Formula; Symmetry; Case; Method; Remark; E_form [eV per atom]; experiment
ScAl4BN6; P3m1; -; WC; doubtful: it includes the strain energy of another functional's geometry; -1.50; -
Mg2AlTaO6; Fm-3m; -; AM05; -; -2.51; -
Hg3PO4Cl; P2_13; -; SevenNet-0+D3(BJ) (machine-learned potential); -; -1.21; -
SnSi2Ge3; Cm; Cm ordering; revPBE; -; 0.07; -
WMnO4; Cmmm; -; r²SCAN; doubtful: it includes the strain energy of another functional's geometry; -2.17; WMnO4 (monoclinic, P2/c): formation enthalpy -1305 kJ/mol (298 K)
BiSbSe2Cl2; P2_1/m; -; MACE-MPA-0 (machine-learned potential); doubtful: it includes the strain energy of another functional's geometry; -0.65; -
V2Ti2CN; Pm; -; rev-vdW-DF2; doubtful: it includes the strain energy of another functional's geometry; -0.96; -
YV2CoH6; Amm2; -; LDA; -; -0.31; -